Simulation summary

cyclopentadienyl (Cp) adlayer on Ni/Si-terminated NiSi(111), slab cell with a surface area of 1.54 nm² / rev-vdW-DF2 (remark: the surface itself rearranges; lies above a mixture of thinner and denser layers in rev-vdW-DF2) / φ (coverage 3.2 nm⁻²) 3.91 eV / average Bader charge per adsorbate at a coverage of 3.2 nm⁻² -1.34 e